First-principles data

r²SCAN+rVV10 gives hexagonal Mn2Nb9S6 (P-62m) an incompressibility of 117 GPa.
r²SCAN gives monoclinic Ag4AlFe2InO8 (C2/m) an incompressibility of 147 GPa.